Calculations on tetragonal SrCuGe (strontium copper germanide) (space group I41md, #109) with LDA yield a calculated energy band gap of 0.00 eV. With WC, we obtain for a neutral Pt-on-Al antisite in PtCu3Al (space group R3m) (35-atom cell, from the pure elements) (remark: doubtful: it includes the strain energy of another functional's geometry) a formation energy of -1.57 eV. With rev-vdW-DF2, we obtain for a sheet of Lu2SnCl2 (space group P-3m1) (2 layers) an electronic density of states near the Fermi level (within about 0.2 eV) of 0.264 states/eV per atom. With HISS, we obtain for Co_Te in alpha-O2Te (1 in 8) a calculated energy separation between the highest filled and lowest empty states of 1.708 eV, a total spin magnetic moment of the cell of 3 μB and a max. atomic spin moment m_s of 2.272 μB. With r²SCAN, we obtain for Mn_Cu in hexagonal La-Ni-Cu compound LaNi3Cu2 (space group P6/mmm, #191) (1 in 12) a substitutional energy of 0.07 eV. Calculations on the (100) surface of Au4Cu3 (space group I4/mmm) (7.3 Å film) with r²SCAN yield a mean nearest-neighbor separation of 2.541 Å, a slab thickness between the outermost nuclei of 5.924 Å and a shortest interatomic distance of 2.428 Å. Calculations on Mg_Zn (9-fold site) in monoclinic Ba-Zn-Al compound Ba2Zn2Al (space group C2/m, #12) (1 in 12) with GGA-PBEsol yield an a-axis length of 11.40 Å, a length of lattice vector b of 4.914 Å, a unit-cell parameter c of 11.52 Å, a mean dopant–neighbour distance over the 2 closest atoms of 2.762 Å and a volumetric strain based on volume per atom of 1.985 %. With r²SCAN, we obtain for Ge_C (next to 4 Si) in orthorhombic C5Si3Ti2 (space group Imm2, #44) (1 in 25) an a-axis length of 3.191 Å, a length of lattice vector b of 16.29 Å, a unit-cell parameter c of 4.519 Å, a mean dopant–neighbour distance over the 4 closest atoms of 2.266 Å and a volumetric strain based on volume per atom of 3.081 %. With GGA-PBEsol, we obtain for the (11-20) surface plane of rhombohedral La2ZnVO6 (lanthanum zinc vanadium oxide) (space group R-3, #148) (11.1 Å film) a calculated energy band gap of 0.00 eV. Calculations on Br_Se in tetragonal Sc5Se4 (scandium selenide) (space group I4/m, #87) (1 in 12) with BEEF-vdW yield an electronic density of states near the Fermi level (within about 0.4 eV) of 0.874 states/eV per atom. With MACE-MPA-0 (machine-learned potential), we obtain for monoclinic C8N4H24BrCl (space group P21, #4) an E_f of -0.41 eV/atom. Calculations on the (101) surface plane of tetragonal Ta3B2 (tantalum boride) (space group P4/mbm, #127) (7.2 Å film) with r²SCAN yield a surface energy per unit area of 3.81 J/m². Calculations on LiScTi2O6 (space group Pmc21) with r²SCAN yield an electron effective mass m* of 2.60 m0. Calculations on Ca substituting for Y (next to 4 Au and 4 Ga) in Y3Au2Ga (space group P4/mmm) (1 in 12) with HSE yield an electronic density of states near the Fermi level (within about 0.4 eV) of 0.452 states/eV per atom. Calculations on Pd_Ni in cubic Hf-Ni-Au compound HfNi4Au (space group F-43m, #216) (1 in 16) with HSE03 yield an electronic density of states near the Fermi level (within about 0.4 eV) of 0.472 states/eV per atom. With OFR2, we obtain for cubic Ir-Pd-Cu-Ga compound IrPdCuGa (space group F-43m, #216) an electronic density of states near the Fermi level (within about 0.4 eV) of 0.435 states/eV per atom. Calculations on As_Se in trigonal BeSe (beryllium selenide) (space group P-3m1, #164) (1 in 18) with rVV10 yield a substitutional energy of 2.36 eV. Calculations on Zr_Ga in full-Heusler Co2FeGa (1 in 8) with r²SCAN yield an electronic density of states near the Fermi level (within about 0.4 eV) of 0.434 states/eV per atom, a spin polarization near E_F of -14.33 %, a total spin magnetic moment of the cell of 41.53 μB and a max. atomic spin moment m_s of 3.023 μB. Calculations on the (100) surface of Zr2N2O (space group I4/mmm) (6.0 Å film) with LDA yield an ionisation energy of 4.92 eV. Calculations on the (110) surface of Ti2Pd2GaSb (space group I-42d) (8.5 Å film) with GGA-PBEsol yield a mean nearest-neighbor separation of 2.522 Å, a slab thickness between the outermost nuclei of 6.883 Å and a shortest interatomic distance of 2.471 Å. With HSE, we obtain for the (110) surface of NbPdGa (space group I4mm) (8.2 Å film) a calculated energy band gap of 0.00 eV. Calculations on Ge_Si (site 1 of 2) in trigonal MgRh2Zn3Si2 (magnesium rhodium zinc silicide) (space group P3m1, #156) (1 in 8) with r²SCAN yield an a-axis length of 4.075 Å, a unit-cell parameter c of 8.348 Å, a mean dopant–neighbour distance over the 3 closest atoms of 2.405 Å and a volumetric strain based on volume per atom of 0.608 %. With HSE, we obtain for monoclinic B2C2FeMn3 (space group Pm, #6) (remark: doubtful: the cell and its end members may not have kept one structure) a formation energy referenced to the Pm phases of Mn3FeB4 and Mn3FeC4 of -124.9 meV atom⁻¹. Calculations on the (10-10) surface plane of hexagonal Y2Co3Ge (yttrium cobalt germanide) (space group P63/mmc, #194) (4.5 Å film) with HSE12s yield a total magnetic moment per atom of 0.76 μB/atom.